We ran r²SCAN on the point defect Bi_Sb in BaLaPd₂Sb₂ in No. 164 (on 1 of 8 sublattice sites) (remark: doubtful) and found that its N(E) within ~0.4 eV of E_F is 0.406 states/eV per atom.
We ran rVV10 on Pt₅SSe₅Te₄ in No. 156 and found that its N(E) within ~0.4 eV of E_F is 0.359 states/eV per atom.
When MgNiSc in No. 157 is calculated with mBEEF, the N(E) within ~0.4 eV of E_F is 0.797 states/eV per atom.
When AsO₄Ru in No. 109 is calculated with OFR2, the N(E) within ~0.4 eV of E_F is 0.384 states/eV per atom.
We ran r²SCAN on Hf2GeSb in R3m and found that its N(E) within ~0.4 eV of E_F is 0.467 states/eV per atom.
We ran SCAN+rVV10 on Au₃Bi₂F₁₈Sb in No. 71 and found that its N(E) within ~0.4 eV of E_F is 0.199 states/eV per atom.
We ran r2SCAN+SOC on the neutral point defect Sn_Si (site 4 of 4) in Si₄Sn₃ in No. 12 (42 atoms per supercell) and found that its N(E) within ~0.4 eV of E_F is 0.028 states/eV per atom.
When RhTa₅ in No. 123 is calculated with HSE, the N(E) within ~0.4 eV of E_F is 0.648 states/eV per atom.